Simulation summary

## α-cristobalite SiO2(101) with 4.9 single silanols per nm², band of the bend of NH bonded to N and Ru (the lower in wavenumber of 2 such; one mode per cell) at the reacting site after the step O-Ru(EtCp)* + N2H4 → O-Ru(NHNH2)* + EtCpH (earlier: Ru(EtCp)(dmpd) binds at O-H and loses dmpd as Hdmpd; dmpd = 2,4-dimethylpentadienyl), 1.6 nm² cell
rev-vdW-DF2 results
remark: not checked against measurements; the product may have lower forms
infrared intensity (per cell, field normal to the surface): 2.9 km/mol